DFT results

1. amorphous In$_2$O$_3$, O atom (bonded to 4 In; 1.74 Å from the defect) at interstitial H (charge +1; as a hydroxyl; nearest metals In at 2.6 Å, In at 2.6 Å, In at 2.6 Å, In at 2.7 Å and In at 2.8 Å): HSE06 on r2SCAN geometries (remark: such values missed their lab check; a learned potential made the glass) quadrupole coupling C_Q of ¹⁷O 3.43 MHz
2. α-cristobalite SiO$_2$(101) surface with 4.9 single silanol groups per nm², band of the O-H stretch of OH bonded to Si (one mode per cell) at the reacting site before the step O-MoOCl3* + H → O-MoOCl2* + HCl (earlier: MoOCl4 binds at O-H and loses Cl as HCl), in-plane cell area of 1.6 nm²: GGA-PBEsol (remark: such values missed their lab check in r2SCAN+rVV10) harmonic wavenumber 3701 cm-1
3. the aqueous cleavage of the Si-N bond of Si(NHSiH3)2F-NHSiH3 (a cluster model of silicon nitride) by water (helped by H2SO4), 3 further explicit waters, etchant at 1 mol/L, its parts already together, associative path: r2SCAN-D4/SMD//B3LYP-D4 (remark: this method missed its lab check) Gibbs energy of the sixth intermediate relative to the separated reactants (adduct, 25 °C) -1.9 kJ/mol
4. clean C54-TiSi$_2$(001), surface Ti atom (bonded to 8 Si, and to I of the adsorbate; level with the adsorbate-free surface's top heavy atom; one of 2 alike) beside intact adsorbed TiI4, areal coverage of 0.64 per square nanometer: r2SCAN on r2SCAN+rVV10 geometries (remark: the thin slab distorts; the surface is metastable, as it has a lower form; partly dissociated, with a bond stretched by over 18%) Bader charge of Ti (ground state) 1.28 e, Bader charge of Ti (with the core hole, counting its charge) 0.88 e
5. (-111) HfF$_4$ surface, reaction Hf* + 4 F* + 4 CH3OH(g) → Hf vacancy + Hf(OCH3)4(g) + 4 HF(g) at a top Hf atom (originally bonded to 6 F), surface area of 1.78 nm² per cell: rev-vdW-DF2//r2SCAN+rVV10 (remark: r2SCAN+rVV10 missed its lab check on which materials etch) overall reaction energy per atom removed 4.13 eV
6. ordered Hf$_{0.5}$Zr$_{0.5}$O$_2$ [Pc], C–Sc complex (C$_\text{O}$–Sc$_\text{Hf}$), polar orthorhombic phase, Hf and Zr in alternate (001) planes, charge +1, on the O site with 2 Hf at 2.04 to 2.13 Å and 1 Zr at 2.17 Å, atom: O with 1 C at 1.44 Å, 1 Sc at 2.14 Å and 2 Zr at 2.15 to 2.49 Å, 1.4 Å from the defect: PBEsol ΔSCF on r2SCAN geometries (remark: such values missed their lab check; the ground state's spin is unsure) core-level O 1s binding-energy shift (relative to the same site in the perfect crystal) 1.72 eV, core-level O 1s binding-energy shift (relative to the mean over O's sites in the perfect crystal) 1.50 eV
7. wurtzite zinc oxide, F–H complex (F$_\text{O}$–H$_\text{i}$), spin state with total moment 1 μB for defect charge +1 and 0 μB for defect charge 0: HSE (remark: one charge is never the lowest (negative U); the pair isn't bound at some charges; such energies were too low in their lab check) vertical emission energy if radiative (electron capture at charge +1) 0.16 eV, vertical photoionization energy (electron release from charge 0) 2.43 eV, vertical emission energy if radiative (hole capture at charge 0) 0.12 eV, vertical photoionization energy (hole release from charge +1) 2.39 eV
8. As on Si's site with added H near the interface of SiO2 on Si0.75Ge0.25(001) strained to Si, 3.5 Å into the Si0.75Ge0.25 from interface 1: HSE (remark: one site in one model; the passivant doesn't stay bonded at the defect; its depth differs with its charge) net spin moment (charge state 0) 0.00 μB